Compound, Symmetry, Functional, Remark, Energy relative to the composition-weighted average of SnTe and SnSe in their Fm-3m forms [meV atom⁻¹]
ordered SnTe0.75Se0.25, Pm-3m, PET-MAD-S 1.6 (machine-learned potential), doubtful: the cell and its end members may not have kept one structure, 22.71